First-principles data

| Formula | Space group | Case | Functional | Remark | Result |
|---|---|---|---|---|---|
| clean (-111) surface of monoclinic ZrO2 | - | ordered monolayer of the phosphonic acid C7H9O3P (R-PO(OH)2 → RPO3H* + H*, R = benzyl, H* on a surface anion), Γ = 2.25 molecules nm⁻², 1/cell | rev-vdW-DF2 | this kind of calculation missed its lab check; protons moved, so the layer isn't quite the equation's product | monolayer thickness (from the uncoated surface's top atom to the molecules', not counting H) 3.7 Å |
| amorphous oxide of Ga and Zn in the atomic ratio 2:1 | - | Zn atom (bonded to 5 O at 1.95 to 2.36 Å), pristine structure from quench run 3 | DFT-r2SCAN | such values missed their lab check; a learned potential made the glass | quadrupole coupling C_Q of ⁶⁷Zn -15.0 MHz; field-gradient asymmetry η 0.31 |
| step Ir(acac)3* → Ir(CH3C(O)CC(CH3)O)(acac)2* + H* on the (211) face of iridium precovered by 2.2 B atoms per nm² | - | 1.82 nm² cell, acac: acetylacetonate | r2SCAN+rVV10//rev-vdW-DF2 | the same calculation in rev-vdW-DF2 missed its lab check on clean surfaces' barriers; the clean surface was searched harder than the layer | energy of the transition state less that on the clean surface, both relative to the gas 0.96 eV |
| gaseous Ta(CH2SiMe3)Cl4⁻ | - | doublet, anion of: tetrachloro(trimethylsilylmethyl)tantalum | ωB97X-D3(BJ) | - | zero-point energy 3.884 eV |
| amorphous form of In2O3 | - | In atom (bonded to 6 O at 2.02 to 2.49 Å), pristine structure from quench run 6 | DFT-r2SCAN | such values missed their lab check, which had only other elements; a learned potential made the glass | quadrupole coupling C_Q of ¹¹⁵In -304 MHz; field-gradient asymmetry η 0.34 |
| clean (100) surface of germanium with p(2×2) ordering of buckled dimers | - | N atom (in C6H18HfN3; bonded to 2 C and Hf) of the adsorbed product of the step Hf(NMe2)3* → Hf(NMe2)2* + NMe2* (earlier: Hf(NMe2)4 dissociates at its bond to NMe2), adsorbed at an areal density of 0.78/nm² | r2SCAN on r2SCAN+rVV10 geometries | the product may have lower forms | Bader charge of N (ground state) -1.28 e |
| cubic ScAl | Pm-3m | silicon replacing aluminum | PBEsol on r2SCAN geometries | not checked against measurements | solution energy (against bulk Si and bulk Al) -0.13 eV |
| clean TiN(100) surface | - | Cl atom (bonded to Mo) of intact adsorbed MoOCl4, adsorbed at an areal density of 0.86/nm² | r2SCAN ΔSCF on r2SCAN+rVV10 geometries | its lab check passed, but had no case like this; partly dissociated, with a bond stretched by over 18%; may be in another magnetic state; a charge-transfer final state, so the main line may lie higher; may include a change of magnetic state | core-level Cl 2p3/2 binding energy (from the Fermi level, calibrated to one measured line) 196.83 eV |
| O vacancy with added S near the interface of HfO2/SiO2 on Si0.75Ge0.25(001) strained to Si | - | in a-SiO2, 0.1 Å from Si0.75Ge0.25/SiO2 interface 1 at the top Si0.75Ge0.25(001) surface | DFT-HSE06 | one site in one model; shallow levels aren't counted | stable charge across the gap of Si0.75Ge0.25 0.00 e |
| amorphous In-Ga-Zn oxide (In:Ga:Zn = 4:2:3) | - | O atom (bonded to 2 In and 1 Zn; 3.43 Å from the defect) at an O vacancy holding two H (charge 0; as two H on metals; the missing O was bonded to 1 In, 1 Ga and 2 Zn; nearest metals Ga at 1.6 Å, Zn at 1.9 Å, In at 2.5 Å, Zn at 2.7 Å and Zn at 3.4 Å) | LAK on r2SCAN geometries | such values missed their lab check; a learned potential made the glass | quadrupole coupling C_Q of ¹⁷O 4.90 MHz |
| hydroxylated (-111) surface of monoclinic HfO2 with 2.3 terminal OH/nm² and 2.3 bridging OH/nm² | - | band of the Hf-O stretch of OH bonded to Hf (mixed with the torsion of OH bonded to Hf; one mode per cell) at the reacting site before the step O-H* + AlEt3 → O-AlEt2* + C2H6, lateral cell size 1.3 nm² | DFT-PBEsol | - | mean length of the stretching bonds 2.049 Å |
| BiSbTe3 | P2/m | B on Bi's site, an ordered alloy | r2SCAN+rVV10 | - | Bader charge of the B atom (defect charge 0) 0.00 e |
| corundum (Al2O3) | - | complex formed by yttrium replacing aluminum and magnesium replacing aluminum, charge 0, spin 1/2, about C1 symmetry, nucleus: O with 3 Al at 1.87 to 1.97 Å and 1 Mg at 2.30 Å, with the most spin | DFT-HSE06 | - | principal ¹⁷O hyperfine value (smallest in size) 46.3 MHz; principal ¹⁷O hyperfine value (middle in size) 46.6 MHz; principal ¹⁷O hyperfine value (largest in size) -248 MHz; core-polarization part of the isotropic ¹⁷O hyperfine coupling 82.6 MHz |
| Si(110), with one H on each top Si atom, then modified (H replaced by F: 7.2 per nm²) | - | recoil ejection of F from the surface, kick along the outward normal to the F atom, which has 1 F-Si bond to the surface and lies 0.03 Å below the highest atom, 1.25 nm² cell at 0 K, one trajectory after a recoil of 7.181 eV | r2SCAN molecular dynamics | - | greatest force pulling the F back 3.93 eV/Å; rise of the F at the greatest force 0.54 Å; angle of its flight from the normal (as the F comes clear) 34 degrees; kinetic energy of its lateral motion (as the F comes clear) 0.25 eV; kinetic energy of the slab (as the F comes clear) 0.34 eV; largest displacement in the slab (as the F comes clear) 0.58 Å |
| CoH(PF3)4* dissociation to CoH(PF3)3* and PF3* on Si-precovered, Si-terminated CoSi2(111) (16.1 added atoms/nm²) | - | simulation cell of 1.49 nm² in the surface plane | harmonic transition-state theory on RPBE//rev-vdW-DF2 | the barrier may be too high, as the path starts above the reactants' lowest state; the saddle is mainly another motion than the bond's breaking; may be too fast, as any rise to the separated fragments isn't counted; the reactant is unbound in this method, so this means little | log10 of the forward rate constant in s⁻¹ (200 °C) -5.3; log10 of the forward rate constant in s⁻¹ (300 °C) -2.4; log10 of the forward rate constant in s⁻¹ (400 °C) -0.3 |
| amorphous oxide of In and Zn in the atomic ratio 1:5 | - | O atom (bonded to 4 Zn at 1.86 to 2.06 Å), pristine structure from quench run 5 | DFT-r2SCAN | such values missed their lab check; a learned potential made the glass; the sign means little, as η is near 1 | quadrupole coupling C_Q of ¹⁷O -1.80 MHz; field-gradient asymmetry η 0.99 |
| wurtzite AlN | P63mc | Ge on Al's site next to Zr on Al's site, charge +1, spin 1/2, about Cs symmetry, nucleus: N with 1 Ge at 1.85 Å, 2 Al at 1.91 Å and 1 Zr at 2.24 Å, 2.24 Å from the atom with the most spin | DFT-HSE06 | this charge is never the stable one; rough, as it's sensitive to the k-mesh | principal ¹⁴N hyperfine value (smallest in size) -0.31 MHz; principal ¹⁴N hyperfine value (middle in size) -0.72 MHz; principal ¹⁴N hyperfine value (largest in size) 1.60 MHz; core-polarization part of the isotropic ¹⁴N hyperfine coupling 0.56 MHz |
| uncovered (0001) face of cobalt | - | band of the skeletal bend at CH bonded to two C and Co (the higher in wavenumber of 2 such; 2 modes per cell) at the reacting site after the step aniline → NHPh* + H* (aniline dissociates at a bond to H), lateral cell size 0.8 nm² | r2SCAN+rVV10 | such values missed their lab check in r2SCAN+rVV10; the product may have lower forms | harmonic wavenumber (intensity-weighted mean) 570 cm-1 |
| A-type La2O3 | - | complex formed by zirconium replacing lanthanum and silicon replacing lanthanum, charge +2, C1 but nearly Cs symmetry, local vibrational mode: the 2nd highest of 4 found about its light atoms | DFT-r2SCAN | its lab check passed, but had no case like this | isotope shift of the harmonic wavenumber (³⁰Si in place of ²⁸Si at the defect's Si) -11.8 cm-1 |
| ordered Hf0.5Zr0.5O2 | Pc | complex formed by tungsten replacing hafnium and aluminum replacing zirconium, polar orthorhombic phase, Hf and Zr in alternate (001) planes, charge -2, spin 3/2, about C1 symmetry, nucleus: Zr with 7 O at 2.02 to 2.41 Å, 3.06 Å from the atom with the most spin | PBEsol on HSE06 geometries | hardly checked against measurements for such a metal; the isotropic part is numerically unsure by about 3 MHz; the isotropic part lacks core polarization | isotropic ⁹¹Zr hyperfine coupling a 5.44 MHz |
| anatase TiO2 | I41/amd | complex formed by yttrium replacing titanium and nitrogen replacing oxygen, charge +1, spin 1/2, about Cs symmetry, nucleus: Ti with 5 O at 1.84 to 2.12 Å and 1 N at 1.98 Å, 1.98 Å from the atom with the most spin | DFT-HSE06 | - | principal ⁴⁷Ti hyperfine value (smallest in size) 3.37 MHz; principal ⁴⁷Ti hyperfine value (middle in size) 3.60 MHz; principal ⁴⁷Ti hyperfine value (largest in size) 4.18 MHz; core-polarization part of the isotropic ⁴⁷Ti hyperfine coupling -1.41 MHz |
| Si-Si bond oxidation of SiH(OSiH3)(SiH3)-SiH3 (cluster model of silicon's native oxide) by H2O2 with HCl in aqueous solution | - | 3 extra explicit water molecules, etchant 1 M with components pre-complexed, non-lowest alternative, multi-step oxidation | ωB97M-V/SMD//B3LYP-D4 | this method missed its lab check | Gibbs energy barrier at 25 °C (largest rise from the reactants or any minimum reached first) 127.2 kJ/mol |
| cleavage of the Si–H bond in Si(SiH3)3-H (Si cluster model) by aqueous HF2⁻ | - | 6 additional explicit H₂O, etchant at 1 mol L⁻¹, alternative pathway (direct, no adduct) rather than the lowest found | ωB97M-V/SMD//B3LYP-D4 | this method missed its lab check | Gibbs energy barrier at 25 °C (largest rise from the reactants or any minimum reached first) 106.7 kJ/mol |
| tetragonal Ti2N | P42/mnm | zinc replacing nitrogen | DFT-r2SCAN | - | magnetic moment of Zn 0 μB; relaxation volume 18.5 Å³; shortest Zn-Ti distance 2.29 Å |
| OH-terminated amorphous InGaZnO4 (6.9 OH nm⁻²) | - | band of the bend of OH bonded to two Zn (the higher in wavenumber of 2 such; one mode per cell) at the reacting site after the step O-H* + O-WF5* → (O)2WF4* + HF (earlier: WF6 binds at O-H and loses F as HF), lateral cell size 1.2 nm² | rev-vdW-DF2 | such values missed their lab check in r2SCAN+rVV10; one small patch, and a learned potential made the glass; the product may have lower forms | harmonic wavenumber 934 cm-1 |
| non-crystalline HfO2 layer over a non-crystalline Al2O3 underlayer | - | O atom (bonded to 1 H at 1.01 Å, 1 Al at 1.88 Å and 2 Hf at 2.33 to 2.47 Å; bonded to the added H; 1.1 Å into the amorphous HfO2 from the interface) at interstitial H (charge +1; 0.7 Å into the amorphous HfO2 from the interface) in a stack | r2SCAN ΔSCF on HSE06 geometries | atoms' shifts narrowly missed their lab check; one small model of the interface; includes a wider rearrangement of the stack | core-level O 1s binding-energy shift (relative to the mean line inside the amorphous HfO2 without the defect) 2.03 eV |
| cubic ordered AlSb0.125As0.875 | F-43m | carbon replacing antimony, alloy with an ordered atomic arrangement | r2SCAN with HSE06 band edges | this method missed its lab check | highest stable charge 0.00 e; lowest stable charge -1 e |
| transition state in the aqueous oxidation of the Si-H bond of SiH(OH)2-H by H2O2 | - | 3 further explicit waters, etchant at 1 mol/L, one-step oxidation; at this point: Si-O forms, H-O forms, Si-H breaks and O-O breaks | ωB97M-V/SMD//B3LYP-D4 | - | Si-H Wiberg bond order (bond to the leaving group) 0.68; intrinsic atomic orbital charge on the central Si 1.39 e; intrinsic atomic orbital charge on the leaving H -0.21 e; Si-O Wiberg bond order (forming bond) 0.41 |
| Ta(110) with 3.3 F per nm² on its terrace | - | etch step *TaF2 + *F → TaF3(g) (the Ta is an adatom, and takes F from the terrace), 1.23 nm² cell | r2SCAN+rVV10 | not checked against measurements; a structure isn't fully relaxed | reaction energy (to the separated products) 4.78 eV; desorption energy of the gaseous product 3.79 eV; desorption energy of the gaseous product (from its lowest adsorbed form found) 4.00 eV |
| amorphous oxide of Ga and Zn in the atomic ratio 1:1 | - | O atom (bonded to 3 Ga; 3.50 Å from the defect) at interstitial H (charge -1; as a hydroxyl; nearest metals Ga at 2.5 Å, Ga at 2.6 Å, Zn at 2.6 Å, Zn at 2.9 Å and Zn at 3.4 Å) | LAK on r2SCAN geometries | such values missed their lab check; a learned potential made the glass; metals trap two of the electrons; includes a lasting rearrangement of the glass | quadrupole coupling C_Q of ¹⁷O 5.81 MHz |
| 2H-MoSe2 | - | platinum replacing molybdenum, chemical potentials referenced to the elemental phases | DFT-HSE06 | a hybrid suits this metal reservoir poorly; not checked against measurements | formation energy with Fermi level in mid gap 3.80 eV; most stable charge with Fermi level in mid gap -1 e; formation energy with Fermi level at valence band top (charge +1) 3.68 eV; formation energy with Fermi level at valence band top (charge 0) 3.82 eV; formation energy with Fermi level at valence band top (charge -1) 4.50 eV; formation energy with Fermi level at valence band top (charge -2) 5.76 eV |
| wurtzite ZnO doped with 25% Ca on the cation sites | - | (0001) growth plane, +3% biaxial strain, one quasi-random Zn36Ca12O48 simulation cell, free of domain walls | DFT-r2SCAN | not checked against measurements | elastic constant C11 166 GPa; elastic constant C12 102 GPa; elastic constant C13 90 GPa; elastic constant C33 117 GPa; elastic constant C44 45 GPa |